Formula & Case & Method & Remark & Result \\
\hline
phosphorus atom replacing aluminum at the Σ3 [1$\bar{1}$0](111) symmetric tilt grain boundary in RhAl of CsCl type & A = 0.61 nm² per solute & GGA-PBEsol & not checked against measurements; the fracture surfaces are metastable & Rice-Wang ΔW$_{sep}$ per solute, most favorable free-surface site on either side of the fracture (< 0 embrittling) -1.36 eV \\
polar orthorhombic (Pca21) HfO$_{2}$ with Ce on 6.25% of the cation sites & (001) film, equibiaxial strain -3%, one SQS realization, cell contents Hf$_{30}$Ce$_{2}$O$_{64}$ & LDA & not checked against measurements & unit-cell dimension a 5.044 Å; cell parameter b 4.856 Å; lattice constant c 5.142 Å \\
gaseous SbF5 & name: antimony pentafluoride & binary-encounter-Bethe (BEB) theory on Hartree-Fock orbitals with an ωB97M-V threshold & not checked against measurements; its ionization threshold is unsure & electron-impact TICS at 20 eV 0.297 Å²; electron-impact TICS at 30 eV 2.48 Å²; electron-impact TICS at 50 eV 5.18 Å²; electron-impact TICS at 70 eV 6.46 Å²; electron-impact TICS at 100 eV 7.16 Å²; electron-impact TICS at 200 eV 6.81 Å² \\
amorphous indium-zinc oxide (1:1 In:Zn) & metal with a share of the trapped electrons at interstitial H (charge -1; with two electrons trapped on metals) & r²SCAN & such values missed their lab check, which had only other elements; a learned potential made the glass; most sites may ionize in a larger cell; some sites aren't minima in HSE06; most sites include a lasting rearrangement of the glass; most sites are probably less stable than at charge +1 & mean absolute ¹¹⁵In NQCC (C_Q) for 21 sites occupied by In 260 MHz; minimum magnitude of the ¹¹⁵In quadrupolar coupling constant C_Q over 21 In sites 98 MHz; ¹¹⁵In C_Q magnitude (max. of 21 In sites) 425 MHz; 1σ dispersion in the magnitude of C_Q (e²qQ/h) for ¹¹⁵In over 21 indium sites 88 MHz; average absolute ¹¹⁵In quadrupole coupling constant C_Q for the 6 sites where In is bonded to 3 O 320 MHz; average absolute ¹¹⁵In quadrupole coupling constant C_Q for the 10 sites where In is bonded to 4 O 248 MHz \\